DFT results

PBEsol gives V6CrRu5 (Immm) an elastic Debye temperature of 490.6 K.
PET-OMat-S (machine-learned potential) predicts that Ti5WRu6 (Immm) has an elastic Debye temperature of 433.8 K.
PET-OMat-S (machine-learned potential) predicts that Fe5Co6Ge (Immm) has an elastic Debye temperature of 439.2 K.
PET-OMat-S (machine-learned potential) gives Cu3SnSb (P21/m) an elastic Debye temperature of 191.9 K.
PBEsol predicts that Sc6SiS5 (C2/m) has an elastic Debye temperature of 526.1 K.
PBEsol predicts that LaScZrPt2 (F222) has an elastic Debye temperature of 204.6 K.
r2SCAN gives Ca3MgC6 (Pm) an elastic Debye temperature of 396.9 K.
PBEsol predicts that IrRh2Zn (I-4m2) has an elastic Debye temperature of 398.3 K.
MACE-MPA-0 (machine-learned potential) predicts that Cu2Ni5 (C2/m) has an elastic Debye temperature of 437.8 K.
PBEsol predicts that YNiAl2 (Cmcm) has an elastic Debye temperature of 449.4 K.
SevenNet-0 (machine-learned potential) gives Mn3FeIr12 (Im-3m) an elastic Debye temperature of 271.2 K.
PBEsol predicts that Ag2Ga2STe3 (C2) has an elastic Debye temperature of 197.2 K.